Simulation summary

[LAK on r2SCAN geometries] a-InGaZnO4 obtained at a quenching rate of 270 K ps⁻¹, O atom (bonded to 3 In; 2.25 Å from the defect) at an O vacancy (charge +2; the missing O was bonded to 3 In and 1 Ga; nearest metals In at 2.0 Å, In at 2.2 Å, Ga at 2.8 Å, In at 2.8 Å and In at 3.5 Å) (remark: such values missed their lab check; a learned potential made the glass; the structure isn't a minimum in HSE06; includes a lasting rearrangement of the glass): quadrupole coupling C_Q of ¹⁷O = 5.21 MHz
[r2SCAN+rVV10] amorphous SiO2 with 4.1 OH per nm², reaction C2F3O2* + H* → CF3COOH at a full inhibitor layer of CF3COOH (bound by CF3COOH + OH* → C2O2F3* + H2O; 3.4 per nm²), 1.45 nm² cell (remark: this method missed its lab check on layers' densities and losses; a lower path may exist; one patch of a glass that a learned potential made; the products lie above the transition state; the slab has a lower form): activation barrier = 0.63 eV